DFT results

cubic TiAl₃(111) (4.6 Å film) was studied in rev-vdW-DF2, where its WF equals 4.4 eV.
Within PBEsol, the (11-20) surface of CoAuIn (space group P3m1) (8.9 Å film) is found to have a WF of 4.5 eV.
Within PBEsol, TiNb₂Ru₃(112̄0) (space group P3̄m1) (4.4 Å film) is found to have a WF of 4.4 eV.
NiWP₂(101̄0) (space group P6₃/mmc) (14.4 Å film) was studied in HSEsol, where its WF equals 5.1 eV.
Within EV93, TaRh₂(001) (space group I4₁/amd) (17.9 Å film) is found to have a WF of 4.2 eV.
Co₂GaGe₂(0001) (space group P3̄m1) (9.4 Å film) was studied in WC, where its WF equals 4.7 eV.
Within PBEsol, a film with its surfaces parallel to the (010) planes of Ba₂Ag₂Sn (about 13 Å thick (on the ordered crystal's own axes), with Au for the outermost Ag) is found to have a WF of 2.8 eV.
A two-dimensional (2D) nanosheet of V₂Se (space group P4/nmm) (2 layers) was studied in TM, where its WF equals 4.0 eV.
ScBiSe(110) (space group P4/nmm) (5.4 Å film) was studied in HSE06, where its WF equals 3.3 eV.
HfZr₂(101̄0) (space group P6/mmm) (8.6 Å film) was studied in HSE12s+SOC, where its WF equals 3.2 eV.
Within PBEsol, the (10-10) surface of Pt3Cu2 (space group P-3m1) (9.4 Å film) is found to have a WF of 5.2 eV.
Within vdW-DF3-opt2, the (100) surface of SrNiAgGe (space group P4/nmm) (4.0 Å film) is found to have a WF of 4.2 eV.
Au₂Cu₃In(101̄0) (space group P6̄2m) (8.5 Å film) was studied in PBEsol, where its WF equals 5.0 eV.
Within optB88-vdW, the (010) surface of Ca2PtAu (space group P21/m) (8.8 Å film) is found to have a WF of 3.4 eV.
Within r2SCAN, a film with its surfaces parallel to the (100) planes of Sc₂AlN₃ (about 11 Å thick ({211} on the underlying cubic axes), with In for the outermost Sc) is found to have a WF of 5.1 eV.
Within MVS, the (100) surface of LaPt2B2C (space group I4/mmm) (9.6 Å film) is found to have a WF of 4.0 eV.